DFT results

## corundum (Al2O3), Zn_Al-La_Al, charge 0, spin 1/2, about C1 symmetry, nucleus: Al with 6 O at 1.85 to 1.98 Å, 1.85 Å from the atom with the most spin
HSE results
remark: the isotropic part lacks core polarization
smallest-magnitude principal value of the ²⁷Al hyperfine tensor: -12.9 MHz
intermediate-magnitude principal component of A(²⁷Al): -14.9 MHz
principal ²⁷Al hyperfine coupling of largest magnitude: -15.6 MHz

## wurtzite AlN, O_N-C_N, charge -1, spin 1/2, about Cs symmetry, nucleus: Al with 4 N at 1.87 to 1.90 Å, 3.13 Å from the atom with the most spin, mean of 2 alike
HSE results
remark: this charge is never the stable one; the isotropic part lacks core polarization
smallest-magnitude principal value of the ²⁷Al hyperfine tensor: 27.4 MHz
intermediate-magnitude principal component of A(²⁷Al): 27.8 MHz
principal ²⁷Al hyperfine coupling of largest magnitude: 31.3 MHz